{"compound": "KNaTeBr₆", "space_group": "P312, no. 149", "system": "Va_Br×, 27-atom cell, from the pure elements", "method": "PBEsol", "ΔE_f [eV]": 1.64}
{"compound": "BeGePAs", "space_group": "I2₁2₁2₁, no. 24", "system": "Be_As×, 64-atom cell, from the pure elements", "method": "r²SCAN+D3(BJ)-ATM", "remark": "doubtful: it includes the strain energy of another functional's geometry", "ΔE_f [eV]": 3.10}
{"compound": "Ti₂Se₃", "space_group": "P3̄1c, no. 163", "system": "Va_Ti× (site 2 of 3), 40-atom cell, Ti-rich", "method": "PBEsol", "ΔE_f [eV]": 1.98}
{"compound": "InGa₅Al₂P₈", "space_group": "Pm, no. 6", "system": "Pᵢ×, 32-atom cell, from the pure elements", "method": "SOGGA11", "remark": "doubtful: it includes the strain energy of another functional's geometry", "ΔE_f [eV]": 3.08}
{"compound": "RbMgIrCl₆", "space_group": "P312, no. 149", "system": "Mgᵢ×, 27-atom cell, from the pure elements", "method": "HSE06", "remark": "doubtful: it includes the strain energy of another functional's geometry", "ΔE_f [eV]": -0.69}
{"compound": "Ti₅Nb₅Mo₂", "space_group": "C2/m, no. 12", "system": "Va_Ti× (next to 6 Mo, 6 Nb and 2 Ti), 36-atom cell, from the pure elements", "method": "r2SCAN", "ΔE_f [eV]": 3.04}
{"compound": "Cu₃VS₄", "space_group": "I4̄2m, no. 121", "system": "Va_Cu× (site 1 of 2), 32-atom cell, from the pure elements", "method": "PBEsol", "ΔE_f [eV]": 0.99}
{"compound": "ZrI₂", "system": "Va_Zr× in a sheet, 36-atom cell, I-rich", "method": "PBEsol", "ΔE_f [eV]": -1.94}
{"compound": "TaNb₂MoCo₁₂", "space_group": "I4mm, no. 107", "system": "Va_Nb× (site 2 of 2), 32-atom cell, from the pure elements", "method": "MACE-MPA-0 (machine-learned potential)", "ΔE_f [eV]": 3.32}
{"compound": "Sr₂Pt₃Ga₄Sn", "space_group": "P4̄m2, no. 115", "system": "Va_Pt× (5-fold site), 30-atom cell, from the pure elements", "method": "PBEsol", "ΔE_f [eV]": 2.21}
{"compound": "In₂Ga₆N₇As", "space_group": "P3m1, no. 156", "system": "Va_In× (site 1 of 2), 48-atom cell, from the pure elements", "method": "PBEsol", "ΔE_f [eV]": 4.86}
{"compound": "K₂RuF₂Cl₄", "space_group": "C2/m, no. 12", "system": "Hᵢ×, 36-atom cell, from the pure elements", "method": "r²SCAN+rVV10", "remark": "doubtful: it includes the strain energy of another functional's geometry", "ΔE_f [eV]": 2.19}